First-principles data

Task: estimate the PBE+D3(BJ) result for hexagonal NbSn₃Se₈ [P-6m2, no. 187].
Answer: lattice parameter along the a axis 3.713 angstrom, length of lattice vector c 23.49 angstrom, mass density 6.399 g/cm^3 and average distance from each atom to its closest neighbor 2.737 angstrom

Task: estimate the PBE result for Heusler Co2MnGa [Fm-3m].
Answer: mean atomic volume 11.7 Å3/atom

Task: estimate the MACE-MPA-0+D3(BJ) (machine-learned potential) result for monoclinic Ba₂SrTi₃O₉ [Pm, no. 6].
Answer: mean atomic volume 12.7 Å3/atom

Task: estimate the MACE-MPA-0+D3(BJ) (machine-learned potential) result for orthorhombic Sr₂ZrTiO₆ [Amm2, no. 38] (remark: without LO-TO splitting).
Answer: highest phonon wavenumber at q = 0 (without LO–TO splitting) 792 1/cm

Task: estimate the LDA+U result for CeCdCuO4 [I4mm].
Answer: density of states within about 0.2 eV of the Fermi energy 0.151 states/eV per atom

Q: What does PBE give for rhombohedral GaAlAsSb [R3m, no. 160]?
A: The compression modulus is 54 GPa.

Task: estimate the PBEsol+D3(BJ) result for orthorhombic AlB₃N₄ [Imm2, no. 44] (at 3 GPa).
Answer: average electron effective mass 0.49 m_e

Task: estimate the GLLB-SC result for monoclinic Ga₈P₅As₃ [Pm, no. 6] ((100) biaxial strain, ε = +0.5%).
Answer: calculated Eg 1.62 eV